Simulation summary

rVV10 predicts that half-Heusler NbCoSb has a lowest optical phonon at the zone centre (negative if imaginary) of 181.2 cm⁻¹.